crystal, space group, theory, avg. Bader charge (Tl) [e], avg. Bader charge (Se) [e], avg. Bader charge (Br) [e], avg. Bader charge (Cl) [e]
Tl2SeBr2Cl4, I4/mmm, r2SCAN+rVV10, 0.78, 1.14, -0.37, -0.49